First-principles data

Crystal, System, Functional, Remark, Result
amorphous In-Ga-Zn oxide (In:Ga:Zn = 5:1:3), "O atom (of a hydroxyl; neighbours Zn at 1.96 Å (which has 4 O), In at 2.10 Å (5 O); H at 0.975 Å; 0.97 Å from the defect) at interstitial H (charge -1; as a hydroxyl; nearest metals Zn at 2.4 Å, Zn at 2.5 Å, In at 2.5 Å, In at 2.9 Å and In at 3.3 Å)", r²SCAN, "such values missed their lab check; a learned potential made the glass; it may ionize in a larger cell; metals trap two of the electrons, and in HSE06 such forms are almost never as stable as charge +1; includes a lasting rearrangement of the glass", ¹⁷O quadrupolar coupling constant C_Q -6.47 MHz; asymmetry parameter η of the electric field gradient tensor 0.56
amorphous Ga-Zn oxide (Ga:Zn = 1:2), "O atom (bonded to 1 Ga and 2 Zn at 1.81 to 1.94 Å) (the higher in coupling of 2 such), defect-free, quenched sample 1", r²SCAN with semicore states, such values missed their lab check; a learned potential made the glass, ¹⁷O quadrupolar coupling constant C_Q 4.88 MHz
a-InGaZnO₄, "O atom (bonded to 1 In and 3 Zn; 2.93 Å from the defect) at an O vacancy holding one H (charge -1; as H on metal; the missing O was bonded to 2 Ga and 1 Zn; nearest metals Zn at 1.6 Å, Ga at 1.8 Å, Ga at 1.9 Å, Zn at 3.2 Å and In at 3.3 Å)", r²SCAN, "such values missed their lab check; a learned potential made the glass; it may ionize in a larger cell; metals trap two of the electrons, and in HSE06 such forms are almost never as stable as charge +1", ¹⁷O quadrupolar coupling constant C_Q -1.85 MHz; asymmetry parameter η of the electric field gradient tensor 0.73
amorphous 2:1:1 indium-gallium-zinc oxide, "O atom (bonded to 2 In and 2 Zn; 2.89 Å from the defect) at an O vacancy (charge 0; the missing O was bonded to 3 In and 1 Zn; nearest metals Zn at 1.7 Å, In at 2.1 Å, In at 2.1 Å, In at 2.6 Å and In at 3.5 Å)", r²SCAN, such values missed their lab check; a learned potential made the glass, ¹⁷O quadrupolar coupling constant C_Q 1.68 MHz; asymmetry parameter η of the electric field gradient tensor 0.55
amorphous In-Ga-Zn oxide (In:Ga:Zn = 5:1:6), "O atom (bonded to 3 In and 1 Zn; 3.77 Å from the defect) at interstitial H (charge -1; as H on metal; nearest metals Zn at 1.7 Å, Zn at 1.8 Å, Zn at 2.7 Å, Zn at 3.1 Å and Zn at 3.2 Å)", r²SCAN, "such values missed their lab check; a learned potential made the glass; usually not the lowest form at this charge; the sign means little, as η is near 1", ¹⁷O quadrupolar coupling constant C_Q 1.64 MHz; asymmetry parameter η of the electric field gradient tensor 0.92
amorphous Ga-Zn-O with Ga:Zn = 2:1, "O atom (bonded to 2 Ga and 1 Zn; 3.26 Å from the defect) (the higher in coupling of 2 such) at an O vacancy (charge +2; the missing O was bonded to 3 Ga; nearest metals Ga at 2.4 Å, Ga at 2.5 Å, Ga at 2.6 Å, Ga at 2.8 Å and Zn at 3.0 Å)", r²SCAN, such values missed their lab check; a learned potential made the glass; includes a lasting rearrangement of the glass, ¹⁷O quadrupolar coupling constant C_Q 4.23 MHz; asymmetry parameter η of the electric field gradient tensor 0.79
amorphous Ga-Zn-O with Ga:Zn = 1:5, "O atom (bonded to 1 Ga and 2 Zn; 3.63 Å from the defect) at interstitial H (charge -1; as H on metal; nearest metals Zn at 1.6 Å, Zn at 1.8 Å, Zn at 1.9 Å, Zn at 3.3 Å and Zn at 3.4 Å)", HSE06 on r²SCAN geometries, "such values missed their lab check; a learned potential made the glass; usually not the lowest form at this charge; the sign means little, as η is near 1", ¹⁷O quadrupolar coupling constant C_Q -5.34 MHz
amorphous In-Ga-O with In:Ga = 2:1, "O atom (bonded to 2 In and 1 Ga; 3.79 Å from the defect) at interstitial H (charge -1; as a hydroxyl; nearest metals Ga at 2.4 Å, In at 2.7 Å, In at 2.8 Å, In at 2.8 Å and In at 3.2 Å)", LAK on r²SCAN geometries, "such values missed their lab check; a learned potential made the glass; it may ionize in a larger cell; metals trap two of the electrons, and in HSE06 such forms are almost never as stable as charge +1", ¹⁷O quadrupolar coupling constant C_Q 4.79 MHz
amorphous 3:2:1 indium-gallium-zinc oxide, "O atom (bonded to 1 In and 2 Ga; 3.06 Å from the defect) at an O vacancy holding two H (charge +2; as one H on metal and a hydroxyl; the missing O was bonded to 2 In, 1 Ga and 1 Zn; nearest metals Ga at 1.9 Å, Zn at 2.4 Å, In at 2.7 Å, In at 3.0 Å and In at 3.7 Å)", LAK on r²SCAN geometries, "such values missed their lab check; a learned potential made the glass; the sign means little, as η is near 1", ¹⁷O quadrupolar coupling constant C_Q 4.46 MHz
amorphous 1:1:2 indium-gallium-zinc oxide, "O atom (bonded to 1 In and 3 Zn; 3.58 Å from the defect) at interstitial H (charge -1; as H on metal; nearest metals Zn at 1.7 Å, In at 1.9 Å, Zn at 2.3 Å, Zn at 2.9 Å and Ga at 3.1 Å)", LAK on r²SCAN geometries, such values missed their lab check; a learned potential made the glass; usually not the lowest form at this charge; includes a lasting rearrangement of the glass, ¹⁷O quadrupolar coupling constant C_Q 0.86 MHz
amorphous In-Ga oxide (In:Ga = 1:1), "O atom (bonded to 2 In and 1 Ga at 1.95 to 2.16 Å), defect-free, quenched sample 4", r²SCAN with semicore states, such values missed their lab check; a learned potential made the glass, ¹⁷O quadrupolar coupling constant C_Q 4.79 MHz
amorphous In-Ga-Zn oxide (In:Ga:Zn = 1:3:2), "O atom (bonded to 2 Ga and 1 Zn at 1.82 to 1.99 Å), defect-free, quenched sample 5", r²SCAN with semicore states, such values missed their lab check; a learned potential made the glass, ¹⁷O quadrupolar coupling constant C_Q 4.48 MHz